{"compound": "Si(001)-(2×1):Cl with rebonded SB steps", "system": "reaction SiH4(g) + Cl* → SiH3* + HCl(g) (exchange with a surface group; the two bonds swap partners) at a surface Si atom that is rebonded to a step, A = 4.73 nm² per surface cell", "method": "transition-state theory on r2SCAN+rVV10", "remark": "not checked against measurements", "log10 of the rate in s⁻¹ per unoccupied site for gas-phase reactant at 1 Torr crossing the barrier at 400 °C": -8.8, "log10 of the rate in s⁻¹ per unoccupied site for gas-phase reactant at 1 Torr crossing the barrier at 600 °C": -6.0, "log10 of the rate in s⁻¹ per unoccupied site for gas-phase reactant at 1 Torr crossing the barrier at 800 °C": -4.1, "log10 of the rate in s⁻¹ per unoccupied site for gas-phase reactant at 1 Torr crossing the barrier at 1000 °C": -2.8, "base-10 logarithm of the rate constant (s⁻¹) at 400 °C, with the adsorbed state as the initial state": -1.1}
{"compound": "α-cristobalite SiO2(101) with 4.9 single silanols per nm²", "system": "reaction O-TaCl4* + NH3 → O-TaCl3(NH2)* + HCl (co-reactant's ligand exchange; following O-H* + TaCl5 → O-TaCl4* + HCl; the grafted Ta is bonded to one O and one OH of the surface), 1.63 nm² cell", "method": "transition-state theory on RPBE//r2SCAN+rVV10", "remark": "r2SCAN+rVV10 missed its lab check on barriers; the products lie above the transition state", "log10 of the rate in s⁻¹ per unoccupied site for gas-phase reactant at 1 Torr crossing the barrier at 400 °C": 0.1, "base-10 logarithm of the rate constant (s⁻¹) at 100 °C, with the adsorbed state as the initial state": -5.8, "base-10 logarithm of the rate constant (s⁻¹) at 200 °C, with the adsorbed state as the initial state": -2.0, "base-10 logarithm of the rate constant (s⁻¹) at 300 °C, with the adsorbed state as the initial state": 0.5, "base-10 logarithm of the rate constant (s⁻¹) at 400 °C, with the adsorbed state as the initial state": 2.2}